{"formula": "yttrium- and fluorine-doped tetragonal Hf0.5Zr0.5O2 (space group P42/nmc) with Y on 12.5% of the cation sites and F on 6.25% of the anion sites", "case": "stress-free, one quasi-random Hf14Zr14Y4O60F4 cell", "xc": "r²SCAN+rVV10", "mean Y charge state from Bader partitioning, positive for electron loss [e]": 2.26, "mean Hf charge state from Bader partitioning, positive for electron loss [e]": 2.73, "mean Zr charge state from Bader partitioning, positive for electron loss [e]": 2.70, "mean O charge state from Bader partitioning, positive for electron loss [e]": -1.36, "mean F charge state from Bader partitioning, positive for electron loss [e]": -0.81}
{"formula": "single Ba impurity in porous organosilicate glass (SiCOH) with methyl groups numbering two-thirds of the Si atoms", "case": "charge +2, Fermi level at mid-gap, mean over cells' lowest sites", "xc": "HSE06 on r²SCAN geometries", "remark": "not checked against measurements; the glass is a bond-switching model", "solution energy relative to a free Ba atom [eV]": -3.64}
{"formula": "the aqueous equilibrium [Rh(H2O)6]³⁺ + C2H2N3⁻ ⇌ [Rh(C2H3N3)(OH)(H2O)4]²⁺ + H2O", "case": "ligand, in any protonation state: 1,2,4-triazole", "xc": "ωB97M-V/C-PCM//B3LYP-D4 with no outer waters", "remark": "the same calculation in ωB97M-V/SMD missed its lab check", "log10 K_assoc at T = 25 °C": 39.0}
{"formula": "rutile O2Sn", "sg": "P4_2/mnm", "case": "Ir_{Sn}, in its lowest form at each charge", "xc": "HSE06 hybrid DFT", "remark": "the supercell may bias an open shell's anisotropy; not checked against measurements", "(+2/+1) charge transition level above the VBM at -1.5% hydrostatic volume change [eV]": 0.268, "(+2/+1) charge transition level above the VBM at +1.5% hydrostatic volume change [eV]": 0.288, "(+2/+1) charge transition level above the VBM at -2% biaxial strain in the (001) plane [eV]": 0.318, "(+2/+1) charge transition level above the VBM at +2% biaxial strain in the (001) plane [eV]": 0.272, "Fermi level above EV at which the stable charge state changes between +2 and +1, at -1% strain under uniaxial stress along [100] [eV]": 0.282, "Fermi level above EV at which the stable charge state changes between +2 and +1, at +1% strain under uniaxial stress along [100] [eV]": 0.277}
{"formula": "indium on the aluminum site near the interface of a-Al2O3 on a-InGaZnO4", "case": "0.4 Å into the amorphous Al2O3 from interface 2, at a site bonded to 4 O, Fermi level at the VBM of amorphous InGaZnO4, against tetragonal In and fcc Al", "xc": "HSE06 hybrid DFT", "remark": "one site in one model; a hybrid's energy for a metal is a doubtful reference; not checked against measurements", "formation energy (q = 0) [eV]": 5.00}
{"formula": "NH2/NH-terminated β-Si3N4(0001) with 6.0 NH2 nm⁻² and 6.0 NH nm⁻²", "case": "C atom (in a molecule with no bond to the surface; bonded to 2 H, C and Ru; one of 2 alike) of intact adsorbed (2,4-dimethylpentadienyl)(ethylcyclopentadienyl)ruthenium, coverage 0.67 per nm²", "xc": "r²SCAN+rVV10", "C-H bond length (min) [angstrom]": 1.08, "d_max(C–H) [angstrom]": 1.09, "C–C bond length [angstrom]": 1.43, "length of the C–Ru bond [angstrom]": 2.17, "Δz above the uppermost heavy atom of the adsorbate-free surface [angstrom]": 3.1}
{"formula": "rhombohedral Bi2Se3", "case": "B_{i}", "xc": "r²SCAN+rVV10", "Bader charge of the B atom in charge state +3 [e]": 0.83, "Bader charge of the B atom in charge state +1 [e]": 0.50}
{"formula": "amorphous multicomponent oxide with In, Ga and Zn cations in a mole ratio of 1:3:6", "case": "O atom (bonded to 4 Zn; 3.48 Å from the defect) at interstitial H (charge -1; as H on metal; nearest metals Zn at 1.6 Å, Zn at 1.8 Å, Ga at 2.5 Å, Zn at 3.1 Å and Zn at 3.3 Å)", "xc": "r2SCAN meta-GGA", "remark": "such values missed their lab check; a learned potential made the glass; usually not the lowest form at this charge", "C_Q(¹⁷O) [MHz]": 1.03, "EFG asymmetry parameter η": 0.18}